DFT results

| compound | symmetry | system | theory | remark | substitution energy [eV] |
|---|---|---|---|---|---|
| CdZn2STe2 | Imm2 | Br_S, 1-in-5 replacement | HSE06 hybrid DFT | doubtful: it includes the strain energy of another functional's geometry | 1.24 |
| KGaPo2 | I4/mcm | Ge_Ga, 1-in-8 replacement | DFT-LDA | doubtful: it includes the strain energy of another functional's geometry | 0.73 |
| CsCrP2S7 | C2 | As substituting for S (site 1 of 4), 1 in 28 | r2SCAN+rVV10 | doubtful: the run may have ended in a false, metastable or unconverged electronic or spin state | 1.79 |
| Au2CuSn | R3m | Li substituting for Au (10-fold site), 1 in 16 | r2SCAN meta-GGA | - | -0.55 |